Simulation summary

LiNa$_{3}$Sb$_{2}$S$_{6}$ (C2/m) by r2SCAN => Sb–S nearest-neighbor distance 2.63 angstrom, Li–S nearest-neighbor distance 2.68 angstrom, Na–S nearest-neighbor distance 2.84 angstrom
In$_{2}$CaF$_{8}$ (C2/m) by r2SCAN => In–F nearest-neighbor distance 2.17 angstrom, Ca–F nearest-neighbor distance 2.37 angstrom